DFT results

| Crystal | Space group | System | Theory | Remark | Result |
|---|---|---|---|---|---|
| orthorhombic ordered In0.5Ga0.25Al0.25As | Pmm2 | -2.4% biaxial strain parallel to (100) | PBE+D4 | doubtful: the gap is so narrow that the bands may be inverted | hole mass (harmonic mean over directions) 0.070 m_e |
| monoclinic ordered Ba0.5Ca0.5Mg2P2 | P2/m | same cell size and shape as BaCaMg4As4 | PBEsol | - | mean distance to the nearest neighbour 2.740 Å; mean distance from the P site to its 4 nearest neighbours 2.665 Å |